Computed values

1. monoclinic In2Au3CuIr2Sc8 in Pm: SevenNet-l3i5 (machine-learned potential) formation energy per atom -0.71 eV/atom
2. tetragonal ZnSiSb2 in I-42d: optB88-vdW (remark: doubtful: it includes the strain energy of another functional's geometry) formation energy per atom 0.05 eV/atom